W(CO)$_6$ adsorbed on the α-cristobalite SiO$_2$ (101) surface (4.9 single silanols nm⁻²), coverage 0.61 × 10¹⁴ cm⁻², molecular state
functional: rev-vdW-DF2//r²SCAN+rVV10
remark: the same calculation in r2SCAN+rVV10 missed its lab check
E$_{slab}$+ads − E$_{slab}$ − E$_{ads}$,free: -0.44 eV